Calculated properties

With r2SCAN+rVV10, we obtain for a germanium dopant on a cadmium site in cubic CdTe a unpaired electrons (charge +2) of 0.0, a unpaired electrons (charge +1) of 1, a unpaired electrons (charge 0) of 0.0 and a local moment on the Ge atom (charge +1, in its PAW sphere) of 0.12 μB.

With DD-r2SCAN, we obtain for a rhodium dopant on a titanium site in rutile (TiO2) (μ_tot(q = 0) = 1 μB, μ_tot(q = -1) = 0 μB) (remark: depends on the cell's size; the host also self-traps holes; such values missed their lab check) a vertical emission energy if radiative (hole capture at charge -1) of 0.63 eV and a vertical photoionization energy (hole release from charge 0) of 1.96 eV.

With r2SCAN+rVV10, we obtain for an N atom (bonded to 2 C and Si, and to Si of the surface) of intact adsorbed SiMe3(NMe2) on Si(111)-2×2 with adatoms plus rest atoms, clean (surface coverage 0.65 nm⁻²) (remark: the real surface's full reconstruction is left out) a bond length N-C of 1.49 Å, a bond length N-Si of 1.86 Å, a bond length N-Si (to the surface) of 1.96 Å and a height above the adsorbate-free surface's top heavy atom of 2.0 Å.

Calculations on the gas-phase ion-pair formation e⁻ + LaH(OiPr)2 → LaH(OiPr)⁺ + OiPr⁻ + e⁻ with B2GP-PLYP-D3(BJ)//ωB97X-D3(BJ) (remark: not checked against measurements) yield a thermochemical threshold energy at 0 K of 8.18 eV.